Calculations on a Zr-for-Hf substitution in Hf-Nb-Mo compound Hf2NbMo3 (R-3m) (1 of 8 replaced) with DFT (PBEsol) yield a substitutional energy of 0.07 eV. With rMS-RPBEl, we obtain for a (110) slab of Ti-Fe compound Ti2Fe (I4/mmm) (12.5 Å thick film) a work function Φ of 3.97 eV.